Simulation summary

At the GGA-PBEsol level, LiC (space group Immm) (biaxially strained by -1.2% in the (001) plane) shows a maximum first-shell C–neighbour separation r$_{max}$ of 1.257 Å and a lattice strain Δd/d$_{0}$ of the (001) planes of 0.443 %.
At the GGA-PBE level, Sn2Si2Ge3C (space group Cm) (+1.5% biaxial strain in the (100) plane) shows a maximum first-shell C–neighbour separation r$_{max}$ of 2.312 Å and a lattice strain Δd/d$_{0}$ of the (100) planes of -0.604 %.
According to GGA-PBEsol, W3MoC4 (space group Imm2) (-0.75% uniaxial strain along [100]) has a maximum first-shell C–neighbour separation r$_{max}$ of 2.195 Å and an average transverse strain of 0.171 %.
At the GGA-PBEsol level, SrC$_{2}$N$_{2}$S$_{2}$ (space group C2/c) (uniaxial strain ∥ [010]: -0.8%) shows a maximum first-shell C–neighbour separation r$_{max}$ of 1.188 Å and an average transverse strain of 0.320 %.
According to GGA-PBEsol, V$_{2}$Nb$_{5}$C$_{3}$N$_{4}$ (space group Imm2) (biaxially strained by -2.4% in the (001) plane) has a maximum first-shell C–neighbour separation r$_{max}$ of 2.187 Å and a lattice strain Δd/d$_{0}$ of the (001) planes of 2.304 %.
At the GGA-PBE level, Ti2NbTa2C5 (space group C2/m) (+2.25% biaxial strain in the (100) plane) shows a maximum first-shell C–neighbour separation r$_{max}$ of 2.281 Å and a lattice strain Δd/d$_{0}$ of the (100) planes of -1.218 %.
According to r²SCAN, GeC$_{5}$Si$_{2}$ (space group Cm) (uniaxial strain ∥ [100]: -2%) has a maximum first-shell C–neighbour separation r$_{max}$ of 2.011 Å and an average transverse strain of 0.225 %.
According to GGA-PBEsol, Si6Ge3CSn2 (space group P1) (+1% biaxial strain in the (010) plane) has a maximum first-shell C–neighbour separation r$_{max}$ of 2.082 Å and a lattice strain Δd/d$_{0}$ of the (010) planes of -0.698 %.
At the GGA-PBE level, Hf$_{5}$C$_{2}$N$_{3}$ (space group C2/m) (biaxially strained by -1.5% in the (001) plane) shows a maximum first-shell C–neighbour separation r$_{max}$ of 2.292 Å and a lattice strain Δd/d$_{0}$ of the (001) planes of 0.777 %.
According to r²SCAN, SiCO$_{4}$ (space group P2$_{1}$) (biaxially strained by +2.4% in the (010) plane) has a maximum first-shell C–neighbour separation r$_{max}$ of 1.393 Å and a lattice strain Δd/d$_{0}$ of the (010) planes of -0.407 %.
According to r²SCAN, NbHf$_{5}$C$_{6}$ (space group C2/m) (biaxially strained by +2% in the (001) plane) has a maximum first-shell C–neighbour separation r$_{max}$ of 2.357 Å and a lattice strain Δd/d$_{0}$ of the (001) planes of -0.966 %.
At the GGA-PBEsol level, Ti$_{3}$HfC$_{2}$N$_{2}$ (space group Pmm2) (uniaxial strain ∥ [010]: -1.5%) shows a maximum first-shell C–neighbour separation r$_{max}$ of 2.209 Å and an average transverse strain of 0.284 %.
According to r²SCAN, TaTiC$_{2}$ (space group C2/m) (uniaxial strain ∥ [001]: +2.25%) has a maximum first-shell C–neighbour separation r$_{max}$ of 2.270 Å and an average transverse strain of -0.443 %.
At the rev-vdW-DF2 level, GeSn$_{2}$C$_{2}$ (space group Imm2) (under an applied pressure of 1.5 GPa) shows a maximum first-shell C–neighbour separation r$_{max}$ of 1.885 Å and a ΔV/V of -2.414 %.
At the GGA-PBE level, Ge$_{2}$CO$_{6}$ (space group C222) (under an applied pressure of 2.5 GPa) shows a maximum first-shell C–neighbour separation r$_{max}$ of 1.386 Å and a ΔV/V of -2.164 %.
At the GGA-PBEsol level, Ta2WC3 (space group C2/m) (+1% biaxial strain in the (001) plane) shows a maximum first-shell C–neighbour separation r$_{max}$ of 2.242 Å and a lattice strain Δd/d$_{0}$ of the (001) planes of -0.766 %.